Computed values

* Sc2Ti2O7 (C2/m), palladium atom occupying a scandium lattice site: r²SCAN, against HSE06's band edges donor level below the CBM 3.19 eV, acceptor ionization energy ΔE_A from the valence band edge 2.70 eV, depth of the defect's deepest level from the nearer band edge 2.70 eV
* zincblende magnesium telluride, copper interstitial: r²SCAN+rVV10, against HSE06's band edges donor level below the CBM 0.71 eV, acceptor ionization energy ΔE_A from the valence band edge 2.78 eV, depth of the defect's deepest level from the nearer band edge 0.71 eV
* Ca3Si2O7 (P21/c), Cu on Ca's site: r²SCAN, against HSE06's band edges donor level below the CBM 5.39 eV, acceptor ionization energy ΔE_A from the valence band edge 3.25 eV, depth of the defect's deepest level from the nearer band edge 2.92 eV
* Y3BiO6 (R-3), Hg on Bi's site: r²SCAN, against HSE06's band edges donor level below the CBM 3.07 eV, acceptor ionization energy ΔE_A from the valence band edge 0.77 eV, depth of the defect's deepest level from the nearer band edge 0.77 eV
* Ca3Mg2Cu2P4 (P-3m1), interstitial C: r²SCAN, against HSE06's band edges donor level below the CBM 0.96 eV, acceptor ionization energy ΔE_A from the valence band edge 0.27 eV
* Ba2Cu2S3 (C2/m), carbon interstitial: r²SCAN+rVV10, against HSE06's band edges donor level below the CBM 0.91 eV, acceptor ionization energy ΔE_A from the valence band edge 0.63 eV, depth of the defect's deepest level from the nearer band edge 0.63 eV
* V2O5 (Pnma), Mo on V's site: r²SCAN+rVV10, against HSE06's band edges donor level below the CBM 0.89 eV, depth of the defect's deepest level from the nearer band edge 0.89 eV
* tetragonal cadmium diphosphide, silicon atom occupying a phosphorus lattice site: r²SCAN, against HSE06's band edges donor level below the CBM 1.87 eV, acceptor ionization energy ΔE_A from the valence band edge 0.73 eV, depth of the defect's deepest level from the nearer band edge 0.73 eV
* CdZn2Se3 (Cc), bismuth atom occupying a selenium lattice site: r²SCAN+rVV10, against HSE06's band edges donor level below the CBM 1.40 eV, acceptor ionization energy ΔE_A from the valence band edge 1.20 eV, depth of the defect's deepest level from the nearer band edge 0.87 eV, photon energy ħω_max at the maximum of the defect emission band 0.90 eV, classical carrier capture barrier ΔE_b 0.68 eV
* ordered Ga0.25Al1.75O3 (R-3), zinc interstitial: r²SCAN, against HSE06's band edges donor level below the CBM 1.58 eV, acceptor ionization energy ΔE_A from the valence band edge 6.49 eV, depth of the defect's deepest level from the nearer band edge 1.58 eV
* indium disilicate (In2Si2O7) (C2/m), lithium interstitial: r²SCAN, against HSE06's band edges donor level below the CBM 0.22 eV, depth of the defect's deepest level from the nearer band edge 0.22 eV
* Ca2SnO4 (Pbam), Ag on Ca's site: r²SCAN, against HSE06's band edges donor level below the CBM 3.09 eV, acceptor ionization energy ΔE_A from the valence band edge 2.19 eV, depth of the defect's deepest level from the nearer band edge 2.19 eV